Relaxed structures from a DFT study of perovskite SrTiO3 with 1 Hf for Ti in 4 formula units; (111) film clamped to the lattice of SrRuO3

They can include metastable forms, forms that only their symmetry keeps from distorting, and reference structures, such as a clean host or a free molecule. Many lattices were held, and may come from another functional. Learned potentials proposed many of the starting structures, and made any amorphous part.

A crystal, started in the perovskite structure (1 Hf, 12 O, 4 Sr and 3 Ti atoms), relaxed in PBEsol while clamped as a (111) film:
20
Lattice="3.9123 3.9342 0.0949 3.9001 -3.9001 0 -0.0122 -0.0341 -7.895" pbc="T T T"
O 3.976 -2.348 -6.07
O 5.51 -0.09 -5.903
O 2.328 0.012 -5.838
Ti 1.955 1.904 -5.766
Hf 5.868 1.923 -5.805
O 3.859 2.284 -5.682
O 2.153 -2.034 -3.872
O 5.702 -1.952 -3.893
Sr 0.016 -0.035 -3.835
Sr 3.906 -0.045 -3.796
O 3.934 1.857 -2.063
O 1.892 -0.025 -1.988
O 5.967 -0.011 -1.856
Ti 5.845 1.908 -1.861
O 3.93 -1.894 -1.782
Ti 1.946 1.889 -1.83
Sr 3.914 -0.048 0.027
O 2.147 1.899 0.022
O 5.715 2.006 0.041
Sr 3.892 3.854 0.06

A crystal, started in the perovskite structure (1 Hf, 12 O, 4 Sr and 3 Ti atoms), relaxed in r2SCAN+rVV10 while clamped as a (111) film:
20
Lattice="3.9189 3.9275 0.0939 3.9096 -3.9096 0 -0.0093 -0.0179 -7.9132" pbc="T T T"
O 3.982 -2.348 -6.025
O 5.53 -0.093 -5.924
O 2.326 0.015 -5.843
Ti 1.965 1.915 -5.785
Hf 5.884 1.924 -5.821
O 3.868 2.277 -5.745
O 2.084 -2.054 -3.881
O 5.762 -1.947 -3.901
Sr 0.023 -0.03 -3.85
Sr 3.931 -0.034 -3.807
O 1.887 -0.034 -2.001
O 3.927 1.847 -2.013
Ti 5.89 1.925 -1.864
O 3.925 -1.909 -1.838
O 5.965 -0.028 -1.848
Ti 1.98 1.912 -1.841
Sr 3.93 -0.043 0.018
O 2.088 1.876 0.021
O 5.769 1.994 0.043
Sr 3.916 3.866 0.06

A crystal, started in the perovskite structure (1 Hf, 12 O, 4 Sr and 3 Ti atoms), relaxed in LDA while clamped as a (111) film:
20
Lattice="3.8723 3.8986 0.0985 3.8642 -3.8642 0 -0.0081 -0.0344 -7.827" pbc="T T T"
O 2.113 1.86 -7.751
O 3.937 -2.377 -5.977
Ti 1.95 1.886 -5.868
O 5.424 -0.102 -5.804
O 2.325 0.001 -5.768
Hf 5.814 1.901 -5.75
O 3.815 2.263 -5.585
O 2.126 -2.02 -3.819
O 5.643 -1.949 -3.807
Sr 0.036 -0.017 -3.826
Sr 3.877 -0.019 -3.792
O 3.882 1.82 -2.014
O 1.856 -0.038 -1.926
Ti 1.95 1.917 -1.945
O 5.906 -0.024 -1.82
Ti 5.824 1.931 -1.835
O 3.879 -1.884 -1.731
Sr 3.886 -0.019 -0.01
Sr 3.875 3.835 0.029
O 5.633 1.953 0.062
